Calculated properties

Calculations on a neutral S-on-Se antisite (3-fold site) in a sheet of Sb6S4Se2Te3 (30-atom cell, from the pure elements) with GAM (remark: doubtful: it includes the strain energy of another functional's geometry) yield a formation energy of 0.03 eV.
Calculations on Ti3Ni2 (space group P4/mmm) with r2SCAN meta-GGA yield a formation energy of -0.28 eV per atom.
With r2SCAN meta-GGA, we obtain for a substitutional molybdenum impurity at the niobium site (MoNb) in A15 InNb3 (1 in 24) a lattice constant a of 5.298 Å, a mean distance from the doped site to its 14 nearest neighbours of 3.064 Å and a change in volume per atom of -0.478 %.
With TM, we obtain for the (001) surface of Nb2Mo3Si10 (space group Fmmm) (11.4 Å film) a density of states within about 0.2 eV of the Fermi level of 0.412 states/eV per atom.
With r2SCAN meta-GGA, we obtain for a nanosheet of monoclinic ordered Hf0.5Ti0.5Te2 (space group P2/m, monoclinic) (3 layers) a theoretical band gap of 0.00 eV.
With GGA-PBEsol, we obtain for the (100) surface of In3Al2AsSb4 (space group C2) (14.9 Å film) a theoretical band gap of 0.73 eV.
Calculations on a neutral Co-on-S antisite in CoTeS2 (space group R-3m) (28-atom cell, from the pure elements) with MS-PBEl (remark: doubtful: it includes the strain energy of another functional's geometry) yield a formation energy of 2.18 eV.
Calculations on the (311) cubic AlPt3 surface (space group Pm-3m, cubic) (5.8 Å film) with r2SCAN+rVV10 yield a density of states within about 0.2 eV of the Fermi level of 0.613 states/eV per atom.
Calculations on a substitutional cadmium impurity at the zirconium site (CdZr) in tetragonal ZrCo2Si2 (space group I4/mmm, tetragonal) (1 in 5) with r2SCAN meta-GGA yield a lattice constant a of 3.739 Å, a lattice constant c of 9.576 Å, a mean distance from the doped site to its 16 nearest neighbours of 2.970 Å and a change in volume per atom of 0.807 %.
Calculations on tetragonal Al3Zr12Mg (space group P4/mmm, tetragonal) with MS0 yield a density of states within about 0.4 eV of the Fermi level of 0.851 states/eV per atom.
Calculations on monoclinic Al4Si4TeSe3 (space group Pm, monoclinic) with DFT-LDA (remark: doubtful: it includes the strain energy of another functional's geometry) yield a formation energy of -0.40 eV per atom.
Calculations on the (100) monoclinic NiPd3Fe2 surface (space group C2/m, monoclinic) (7.9 Å film) with r2SCAN meta-GGA yield a density of states within about 0.2 eV of the Fermi level of 0.614 states/eV per atom, a spin polarisation near the Fermi level of -53.48 % and a largest spin moment on one atom of 3.514 μB.
Calculations on the neutral oxygen self-interstitial (O_i) in trigonal CoIrSrO6 (space group P312, trigonal) (27-atom cell) with HSE06 hybrid DFT yield a net spin moment of the cell of 6 μB and a largest spin moment on one atom of 0.880 μB.
Calculations on IrNi3Ge2 (space group Pmc21) with DFT-LDA yield a density of states within about 0.4 eV of the Fermi level of 0.422 states/eV per atom.
Calculations on the (110) monoclinic AlBa2 surface (space group C2/m, monoclinic) (8.8 Å film) with DFT-LDA yield a density of states within about 0.2 eV of the Fermi level of 1.268 states/eV per atom.
Calculations on a substitutional bismuth impurity at the selenium site (BiSe) in tetragonal magnesium selenide (MgSe) (space group P42/mnm, tetragonal) (1 in 16) with PET-OMat-S (machine-learned potential) yield a substitution energy of 3.51 eV.
Calculations on Sc3Au2CuZn3 (space group P-62m) with r2SCAN+SOC (remark: doubtful: it includes the strain energy of another functional's geometry) yield a formation energy of -0.62 eV per atom.
With HSE06 hybrid DFT, we obtain for a substitutional lead impurity at the aluminum site (PbAl) in monoclinic AlScLa2O6 (space group P21/c, monoclinic) (1 in 4) a theoretical widest gap near the Fermi level of 2.523 eV, a theoretical gap between filled and empty levels of 0.730 eV, a net spin moment of the cell of 1 μB and a largest spin moment on one atom of 0.233 μB.
With GGA-PBEsol, we obtain for Y2Au (space group Pnma) a density of states within about 0.4 eV of the Fermi level of 0.856 states/eV per atom.
Calculations on orthorhombic Zn4HgCdMg2Te8 (space group Amm2, orthorhombic) with MACE-MPA-0 (machine-learned potential) yield a formation energy of -0.54 eV per atom.
With GGA-PBEsol, we obtain for the (110) beta-cobalt(II) pyroarsenate surface (space group C2/m, monoclinic) (9.9 Å film) (remark: doubtful: the cells may differ in a second way, such as a distortion that only some of them made, so their differences needn't come from the stated change) an ionization potential of 5.64 eV.
With r2SCAN+rVV10, we obtain for tetragonal SrTe3 (space group P-421m, tetragonal) a hole mass (harmonic mean over directions) of 0.785 m_e and a median energy of the optical transitions of 2.730 eV.
Calculations on a nanosheet of monoclinic NbZr2Te6 (space group C2/m, monoclinic) (2 layers) with HSE06+D3(BJ) yield a theoretical band gap of 0.00 eV.
With r2SCAN+rVV10, we obtain for a neutral zirconium vacancy (VZr) (6-fold site) in monoclinic Zr2N2O (space group C2/m, monoclinic) (30-atom cell) a net spin moment of the cell of 3.994 μB and a largest spin moment on one atom of 0.794 μB.
With HISS, we obtain for a substitutional phosphorus impurity at the oxygen site (PO) (6-fold site) in hexagonal yttrium sesquioxide (space group P-3m1, trigonal) (1 in 18) (remark: doubtful: differences from other cells or methods may come from unequal k-meshes, smearings or other settings) a largest spin moment on one atom of 0.620 μB.
Calculations on a nanosheet of monoclinic VTe3 (space group P21/m, monoclinic) (1 layer) with HSE06+D3(BJ) yield a theoretical band gap of 0.00 eV.
With r2SCAN meta-GGA, we obtain for the (100) surface of MgAuZn2 (space group I-4m2) (8.1 Å film) (remark: doubtful) a work function of 4.07 eV.
In experiments on V5Si3 (I4/mcm), the formation enthalpy is -115 kcal/mol, or -0.623 eV/atom (tetragonal, 298 K). Calculations on V5Si3 (space group I4/mcm) with PET-OMAD-S (machine-learned potential) yield a formation energy of -0.64 eV per atom.
With GGA-PBEsol, we obtain for rhombohedral Cd2Mg2Se3Te (space group R3m, rhombohedral) a formation energy of -0.81 eV per atom.
Calculations on a (110)-oriented film of Sn3AsTe2 (about 12 Å thick (on the ordered crystal's own axes), with Ti for the outermost Sn) with HSE12s yield a theoretical band gap of 0.00 eV.
With r2SCAN+D3(BJ), we obtain for the (001) surface of NbVB (space group I4/mmm) (19.5 Å film) a surface energy of 3.75 J/m².
With HSE06 hybrid DFT, we obtain for the (11-20) trigonal ZnSrLiF6 surface (space group P312, trigonal) (10.3 Å film) a theoretical band gap of 0.00 eV.